| Crystal | Symmetry | Case | Method | Remark | Result |
|---|---|---|---|---|---|
| ordered Cd0.25Zn0.75Se0.75Te0.25 | P3m1 | - | LDA | - | wavenumber of the lowest-lying optical phonon at the Brillouin zone centre (negative if imaginary) 26.91 cm-1 |
| Ir3RhTa2Ti2 | Fmmm | constrained to the Ta2Mn2Ir3Rh lattice | r²SCAN | - | near-Fermi-level density of states (DOS, window half-width ≈ 0.2 eV) 0.866 states/eV per atom |
| AlBaNbO6Sr | F-43m | - | PBEsol | doubtful | directionally averaged hole effective mass (harmonic mean) 1.150 m_e |
| MgO3Sn | P21/m | -2.4% [010] uniaxial strain | HSE06 | - | maximum distance from Sn to its first-shell neighbors 2.145 Å; mean transverse normal strain 0.646 % |